First-principles data

Crystal & Symmetry & System & Functional & Work function [eV] \\
\hline
hafnium tantalum lead boride (Hf$_{2}$TaPbB$_{4}$) & Immm & (001) slab & r2SCAN & 4.39 \\
CuH$_{2}$S$_{4}$ & C2/m & (20$\bar{1}$) slab & r2SCAN+rVV10 & 4.92 \\
dizirconium carbide (Zr$_{2}$C) & P$\bar{3}$m1 & (0001) slab & r2SCAN+rVV10 & 3.78 \\
lithium strontium oxide (Li$_{4}$SrO) & Pmmm & (101) slab & r2SCAN & 2.62 \\